First-principles data

When a tetragonal Ta2Ni(101)/monoclinic NdS2(100) stack is calculated with r2SCAN+rVV10 with HSE06 band edges (remark: this method failed a lab check: a barrier's change between two metals on one substrate; 4f levels left out), the electron barrier is -0.328 eV and the hole barrier is 1.35 eV. When a fcc Al(100)/monoclinic Ta2O5(110) stack, lattice match 3 is calculated with r2SCAN+rVV10 with HSE06 band edges (remark: this method failed a lab check: a barrier's change between two metals on one substrate), the electron barrier is 0.558 eV and the hole barrier is 4.13 eV. When a fcc Au(100)/tetragonal CuBSe2(110) stack is calculated with r2SCAN+rVV10 with HSE06 band edges (remark: this method failed a lab check: a barrier's change between two metals on one substrate), the electron barrier is 1.56 eV and the hole barrier is 0.785 eV. When a monoclinic NbAs2(001)/cubic CdS(110) stack is calculated with r2SCAN+rVV10 with HSE06 band edges (remark: this method failed a lab check: a barrier's change between two metals on one substrate), the electron barrier is -0.00735 eV and the hole barrier is 2.12 eV. When a fcc Al(100)/tetragonal Ba3In2O6(001) stack is calculated with r2SCAN+rVV10 with HSE06 band edges (remark: this method failed a lab check: a barrier's change between two metals on one substrate), the electron barrier is -0.525 eV and the hole barrier is 2.64 eV. When a cubic LuMg(110)/orthorhombic NdGaO3(100) stack is calculated with r2SCAN+rVV10 with HSE06 band edges (remark: this method failed a lab check: a barrier's change between two metals on one substrate; 4f levels left out), the electron barrier is 1.38 eV and the hole barrier is 4.30 eV. We ran r2SCAN+rVV10 with HSE06 band edges on a cubic ZrC(100)/cubic Ag2O(100) stack (remark: this method failed a lab check: a barrier's change between two metals on one substrate) and found that its electron barrier is -0.115 eV and its hole barrier is 1.14 eV. When a tetragonal TiAl(101)/orthorhombic SrCaSi(001) stack is calculated with r2SCAN+rVV10 with HSE06 band edges (remark: this method failed a lab check: a barrier's change between two metals on one substrate), the electron barrier is 0.569 eV and the hole barrier is 0.272 eV.